ErCuPb in P6<sub>3</sub>mc, free holes
functional: HSE06
Seebeck coefficient at 300 K (doping 1e+18 per cm³): -10 μV/K
Seebeck coefficient at 300 K (doping 1e+19 per cm³): -10 μV/K
Seebeck coefficient at 300 K (doping 1e+20 per cm³): -10 μV/K
Seebeck coefficient at 300 K (doping 1e+21 per cm³): 1 μV/K

CaMg<sub>5</sub>Se<sub>6</sub> in C2/m
functional: r²SCAN
remark: without LO-TO splitting
highest zone-center phonon: 318 cm⁻¹

C3H3MnNaO6 in P213
functional: r2SCAN+U+rVV10 and HSE06
remark: signs depend on the cell's orientation
piezoelectric strain coefficient (d14): 10.8 pC/N

V<sub>3</sub>Mo(PO<sub>4</sub>)<sub>6</sub> in P1
functional: r2SCAN+U and HSE06
remark: signs depend on the cell's orientation
piezoelectric stress coefficient (e31): 0.22 C/m²
piezoelectric stress coefficient (e32): 0.06 C/m²
piezoelectric stress coefficient (e33): 0.09 C/m²
piezoelectric stress coefficient (e34): 0.00 C/m²
piezoelectric stress coefficient (e35): -0.07 C/m²
piezoelectric stress coefficient (e36): -0.04 C/m²

HoN in Fm-3m, electrons
functional: r2SCAN + spin-orbit coupling
remark: The undoped crystal's own electrons and holes change the coefficient by 10 μV/K or more up to 10¹⁸ per cm³ at 600 K and up to 10¹⁹ at 900 K, and the second set's often at heavier doping and lower temperature too. Those values hang on the gap, and on giving electrons and holes the same relaxation time. r2SCAN usually makes a gap too narrow. In the DFT code and without spin-orbit coupling, HSE06 gives these bands a gap of 0.89 eV
highest power factor over relaxation time (300 K): 8.8 ×10¹⁰ W/(m K² s)
highest power factor over relaxation time (600 K): 24 ×10¹⁰ W/(m K² s)
highest power factor over relaxation time (900 K): 42 ×10¹⁰ W/(m K² s)

ZnInGaSe<sub>3</sub>S in P1
functional: r2SCAN+rVV10 and r2SCAN
electron Frohlich coupling: 0.493
electron polaron binding: 14 meV
electron polaron mass: 0.19 m_e
hole Frohlich coupling: 1.02
hole polaron binding: 30 meV
mean longitudinal polar phonon: 29 meV

SrZnSbF in P4/nmm
functional: HSE06
electronic permittivity: 7.83
refractive index: 2.80
birefringence: 0.791
reflectance below the gap: 0.224
electronic polarisability: 14.5 Å³ per formula unit

SrGa<sub>2</sub>S<sub>4</sub> in Fddd, at 600 K
functional: r²SCAN
lattice thermal conductivity (a): 2.1 W/(m K)
lattice thermal conductivity (b): 1.7 W/(m K)
lattice thermal conductivity (c): 1.1 W/(m K)

Cs<sub>2</sub>KCo(CN)<sub>6</sub> in P2<sub>1</sub>/c
functional: r²SCAN
remark: without LO-TO splitting
highest zone-center phonon: 2208 cm⁻¹

SrIn in Fdd2, free holes
functional: HSE06 + spin-orbit coupling
Seebeck coefficient at 900 K (doping 1e+18 per cm³): -71 μV/K
Seebeck coefficient at 900 K (doping 1e+19 per cm³): -70 μV/K
Seebeck coefficient at 900 K (doping 1e+20 per cm³): -58 μV/K
Seebeck coefficient at 900 K (doping 1e+21 per cm³): 51 μV/K

Sr<sub>3</sub>Si<sub>2</sub>As<sub>4</sub> in C2/c, free holes
functional: HSE06 + spin-orbit coupling
Seebeck coefficient at 900 K (doping 1e+18 per cm³): 702 μV/K
Seebeck coefficient at 900 K (doping 1e+19 per cm³): 505 μV/K
Seebeck coefficient at 900 K (doping 1e+20 per cm³): 310 μV/K
Seebeck coefficient at 900 K (doping 1e+21 per cm³): 128 μV/K

YTe<sub>3</sub> in Cmcm
functional: PBEsol + spin-orbit coupling
phonon energy below which half of the resistivity at 77 K lies: 12 meV